[rev-vdW-DF2] α-cristobalite SiO2(101) with a single-silanol density of 4.9 nm⁻², band of the O-H stretch of weakly hydrogen-bonded OH bonded to Si (the higher in wavenumber of 2 such; 3 modes per cell) at the reacting site before the step O-H* + HfCp2Cl2 → O-Hf(C5H5)2Cl* + HCl, supercell cross-section 1.6 nm² (remark: such values missed their lab check in r2SCAN+rVV10): harmonic wavenumber (intensity-weighted mean) = 3622 cm-1
[r²SCAN+rVV10] Ru(0001) with 0.25 ML of O in hcp hollows, (2×2), band of the twist of CH2 bonded to C and Ru (mixed with the C-C stretch of CH bonded to two C and Pt; bend of CH bonded to two C and Pt; one mode per cell) at the reacting site after the step Pt(MeCp)Me3 → C9H15Pt* + H* (Pt(MeCp)Me3 dissociates at a C-H bond of the ring's methyl), supercell cross-section 1.0 nm² (remark: such values missed their lab check in r2SCAN+rVV10; the product may have lower forms): harmonic wavenumber = 1036 cm-1, harmonic wavenumber with D in place of H = 785 cm-1